Calculated properties

## Mg3BaS4 [P63/mmc, hexagonal]
SevenNet-0 (machine-learned potential) results
lowest zone-centre optic mode frequency (negative when imaginary): 28.05 cm-1

## PtNiSb2 [P-3m1, trigonal]
PBEsol results
lowest zone-centre optic mode frequency (negative when imaginary): 83.43 cm-1

## CuRu4Ta3 [Pmmm, orthorhombic], +3% uniaxial strain along [001]
r2SCAN results
lowest zone-centre optic mode frequency (negative when imaginary): 77.03 cm-1

## Mo2V3 [R-3m, rhombohedral], at 3 GPa
PET-OMat-S (machine-learned potential) results
lowest zone-centre optic mode frequency (negative when imaginary): 199.6 cm-1

## Ag3Sb [Pmmn, orthorhombic], +2.25% biaxial strain in the (010) plane, other dimensions held
r2SCAN results
lowest zone-centre optic mode frequency (negative when imaginary): 38.54 cm-1

## Li2SnF6 [P-31m]
SG4 results
lowest zone-centre optic mode frequency (negative when imaginary): 166.5 cm-1
average ε∞: 2.245
long-wavelength index of refraction (isotropic average): 1.498
Δn (ne − no): 0.004

## AlHfZn4 [P6/mmm]
PBEsol results
remark: doubtful: two programs disagree under PBEsol
lowest zone-centre optic mode frequency (negative when imaginary): 92.65 cm-1

## monoclinic AgCNS, at 16 GPa
r2SCAN results
lowest zone-centre optic mode frequency (negative when imaginary): 25.20 cm-1
average ε∞: 6.145
long-wavelength index of refraction (isotropic average): 2.479

## ZnMnLa6N2 [I4/mmm, tetragonal], -2.4% biaxial strain in the (110) plane
MACE-MPA-0 (machine-learned potential) results
lowest zone-centre optic mode frequency (negative when imaginary): 32.03 cm-1

## Nb5HfC3N3 [P3m1, trigonal]
MACE-MPA-0 (machine-learned potential) results
lowest zone-centre optic mode frequency (negative when imaginary): 77.03 cm-1

## Sc3C2 [P-3m1], at 15 GPa
r2SCAN results
lowest zone-centre optic mode frequency (negative when imaginary): 195.8 cm-1

## ZnMgTi2Lu4N2 [I4/mmm, tetragonal], on the lattice of Sc4Ti2MgZnN2
MACE-MPA-0 (machine-learned potential) results
lowest zone-centre optic mode frequency (negative when imaginary): -46.03 cm-1

## Mn2SrP2 [P-3m1, trigonal]
HISS results
remark: doubtful: it relaxed to a cell whose proportions differ from the given one's by over 8%
lowest zone-centre optic mode frequency (negative when imaginary): 116.1 cm-1

## Hg2Cu4SiGeS8 [Pm, monoclinic], -1% uniaxial strain along [100]
PBEsol results
lowest zone-centre optic mode frequency (negative when imaginary): 32.00 cm-1

## Heusler TiMnCo2
PBEsol results
lowest zone-centre optic mode frequency (negative when imaginary): 224.8 cm-1

## Pb3SrS4 [R-3m, rhombohedral], -1% uniaxial strain along [1-100]
PBEsol results
lowest zone-centre optic mode frequency (negative when imaginary): 37.35 cm-1

## RbLi2Sb [R3m]
PET-OMat-S (machine-learned potential) results
lowest zone-centre optic mode frequency (negative when imaginary): 36.40 cm-1
directionally averaged lattice thermal conductivity κL at 300 K: 1.072 W m⁻¹ K⁻¹
κL perpendicular to c at 300 K: 1.295 W m⁻¹ K⁻¹
lattice contribution to the c-axis thermal conductivity at 300 K: 0.626 W m⁻¹ K⁻¹
average lattice thermal conductivity of the isotopically pure crystal at 300 K: 1.082 W m⁻¹ K⁻¹

## Zn4AgInLa6 [I4/mmm, tetragonal], +2.4% uniaxial strain along [001], other dimensions held
r2SCAN results
lowest zone-centre optic mode frequency (negative when imaginary): 26.93 cm-1

## CsIO3 [Pmn21]
r2SCAN results
lowest zone-centre optic mode frequency (negative when imaginary): 46.41 cm-1

## PdY2Ge [Amm2, orthorhombic]
PBEsol results
lowest zone-centre optic mode frequency (negative when imaginary): 92.42 cm-1

## wolframite-type gallium orthotantalate, +0.5% uniaxial strain along [100]
PBEsol results
lowest zone-centre optic mode frequency (negative when imaginary): 113.3 cm-1
average ε∞: 5.078
long-wavelength index of refraction (isotropic average): 2.253

## ZnV3 [P4/mmm, tetragonal]
LDA results
lowest zone-centre optic mode frequency (negative when imaginary): 175.1 cm-1

## AgYSSe [Cmm2, orthorhombic]
PBEsol results
lowest zone-centre optic mode frequency (negative when imaginary): 42.35 cm-1

## RaLi2GeSe4 [I-42m, tetragonal]
PET-MAD-S 1.6 (machine-learned potential) results
lowest zone-centre optic mode frequency (negative when imaginary): 51.72 cm-1